Computed values

r2SCAN run on CsAgIrF6 (cesium silver iridium fluoride) (space group C2) finished: mh* (2° from a) = 11 m_0
r2SCAN+rVV10 run on PtSnO4 (platinum tin oxide) (space group C2/m) finished: hole effective mass at 25° from [101] = 2.1 m_0, mh* along [10−1] = 3.0 m_0, b-axis hole effective mass = 5.2 m_0
r2SCAN+rVV10 run on Tl3In3SnBr8 (thallium indium tin bromide) (space group R-3m) finished: hole eff. mass (ab plane) = 0.45 m_0, hole eff. mass (c direction) = 0.40 m_0
r2SCAN+rVV10 run on CoC6O2N6H8 (space group C2/m) finished: b-axis hole effective mass = 1.1 m_0, hole effective mass at 3 degrees from the direction perpendicular to the ab plane = 8.0 m_0, mh* (3° from a) = 23 m_0